Calculated properties

Sr16Ti6IrTaO32 (space group P-1)
functional: r²SCANh
formation energy: -3.23 eV per atom

Co2Ni2Zn (space group I4/mmm)
functional: DFT-r2SCAN
formation energy: -0.07 eV per atom

ZnMnTeO6 (space group P312)
functional: DFT-r2SCAN
formation energy: -1.51 eV per atom

Y7TiGeW7O32 (space group P1)
functional: r²SCAN+U
formation energy: -2.85 eV per atom

ScHf2NbC3N (space group Pmma)
functional: DFT-r2SCAN
formation energy: -1.24 eV per atom

Zr5CTe3 (space group Pnma)
functional: DFT-PBEsol
formation energy: -0.75 eV per atom

ZnMoN2 (space group P63/mmc)
functional: DFT-r2SCAN
formation energy: -0.42 eV per atom

Cs2CuVTe4 (space group Fddd)
functional: r²SCAN+rVV10
formation energy: -0.76 eV per atom

Sc2SiTe (space group R-3m)
functional: DFT-r2SCAN
formation energy: -1.07 eV per atom

chalcopyrite silver indium sulfide
functional: r²SCAN+rVV10
formation energy: -0.56 eV per atom

TiSi2O6 (space group C2)
functional: DFT-r2SCAN
formation energy: -3.07 eV per atom

Li2AgMg2In3S8 (space group P-4)
functional: DFT-r2SCAN
formation energy: -1.12 eV per atom